DFT results

The (100) surface of W5Mo2 (space group Fmmm) (7.9 Å film) was studied in DFT (r2SCAN), where its work function equals 4.26 eV. The (11-20) surface of LiFeN (space group P63mc) (8.8 Å film) was studied in DFT-PBEsol (remark: doubtful), where its work function equals 3.61 eV. a MoPt(001) slab (space group Pmma) (d_slab = 9.8 Å) was studied in DFT (LDA), where its work function equals 5.43 eV. A 2D form of Ta₃PtS₈ was studied in DFT-PBE, where its work function equals 5.10 eV. Within hybrid DFT (HSE06), a (001) thin film of YAs (yttrium arsenide) (around 12 angstroms thick, outermost yttrium swapped out for lanthanum) (remark: doubtful: the step to a band edge, which was taken from another method's bands, may not hold here) is found to have a work function of 3.34 eV. a TiWNi₄(100) slab (space group C2/m) (d_slab = 3.9 Å) was studied in revPBE, where its work function equals 4.34 eV. a MnCoB₄(110) slab (space group Pmm2) (d_slab = 7.1 Å) was studied in DFT (LDA), where its work function equals 5.34 eV. Within DFT-PBEsol, the (101) surface of RbFe2As2 (space group I4/mmm) (7.2 Å film) is found to have a work function of 3.79 eV. Within DFT-PBEsol, the (110) surface of Ta (space group Im-3m) (13.9 Å film) is found to have a work function of 4.83 eV. When it is measured, the work function is 4.8 eV (bcc, single crystal, (110) face, thermionic emission). Within DFT (LDA), the (100) surface of TaW5 (space group P2/m) (10.9 Å film) is found to have a work function of 4.41 eV. Within DFT-PBE, a rhombohedral antimony(112̄0) slab (space group R3̄m) (d_slab = 13.1 Å) is found to have a work function of 4.29 eV. Experiment gives Sb (R-3m) a work function of 4.7 eV. a FeCoPd(100) slab (space group I4mm) (d_slab = 5.6 Å) was studied in AM05, where its work function equals 4.29 eV.